First-principles data

crystal; space group; system; theory; result
SiC (silicon carbide); No. 186; S on the C sublattice at the Si-terminated core of the Frank partial dislocation of vacancy character, 4H polytype, Burgers vector 1/4[0001], line along ⟨11-20⟩, fault plane (0001), lowest core structure found, one defect per 12.3 Å of line; DFT-r2SCAN; "dNN(S) at the dislocation core, q = +2 2.23 Å; Löwdin charge on S at the dislocation core in charge state +2 -0.07 e; core-centre distance of the minimum-energy site, charge +2 2.7 Å; excess Voronoi cell volume in the defect-free core at its preferred segregation site (charge state +2) 19.3 %"
W; Im-3m; interstitial S at the ⟨100⟩ edge dislocation, Burgers vector ⟨100⟩, line along ⟨011⟩, glide plane (011), one defect per 8.9 Å of line; DFT-PBEsol; "dNN(S) in the bulk 2.12 Å; net charge on the sulfur atom from Löwdin population analysis, in the bulk 0.38 e"